compound; system; method; remark; log10 of the forward rate constant in s⁻¹ at 200 °C; log10 of the forward rate constant in s⁻¹ at 300 °C; log10 of the forward rate constant in s⁻¹ at 400 °C
reaction RhO(EtCp)* → RhO* + (EtCp)* on Rh(100); -; harmonic transition-state theory on r2SCAN+rVV10//rev-vdW-DF2; "the same calculation in rev-vdW-DF2 missed its lab check on barriers; a bond is so stretched that an adsorbate may be little more than its pieces; further bonds break past the saddle"; 6.6; 7.6; 8.3
H stripping from AlH3(N(CH3)3)* to AlH2(N(CH3)3)* + H* on Mo(110) precovered with 10.7 F per nm²; in-plane cell area 1.12 nm²; harmonic transition-state theory on RPBE//rev-vdW-DF2; "the layer rearranges into a higher form than its reference, and a lower one may exist; an adsorbed state may be short-lived; it may split as it lands; the layer has a lower arrangement that the search missed; may be too fast, as any rise to the separated fragments isn't counted"; 11.8; 12.0; 12.2
HCOOH* → COOH* + H* on Ru(10-15) precovered with 1.2 dmbd nm⁻²; 1.69 nm² cell, dmbd: 2,3-dimethylbutadiene; harmonic transition-state theory on r2SCAN+rVV10//rev-vdW-DF2; "the same calculation in rev-vdW-DF2 missed its lab check on clean surfaces' barriers; an adsorbed state may be short-lived"; 7.6; 8.5; 9.2
reaction IrCp(CO)2* → Ir(cyclo[CCHCHCHCH])(CO)2* + H* on Ir(111) precovered with 5.0 O per nm²; in-plane cell area 1.61 nm²; harmonic transition-state theory on rev-vdW-DF2; "this method missed its lab check on clean surfaces' barriers; an adsorbate's ring lies on the surface, and has nearly left its metal; may be too fast, as any rise to the separated fragments isn't counted"; 8.3; 9.2; 9.8